Computed values

Compound & Case & Functional & Remark & Overall reaction energy per atom removed [eV] \\
\hline
fluorinated α-Al2O3(0001), θ(F) = 15.3 nm⁻² & reaction Al* + 3 F* + Hhfac(g) → Al vacancy + AlF2(hfac)(g) + HF(g) at a top Al atom (originally bonded to 3 O and 3 F), lateral cell area of 1.37 nm² & HSE06-D3(BJ)//r2SCAN+rVV10 & r2SCAN+rVV10 missed its lab check on which materials etch & 3.67 \\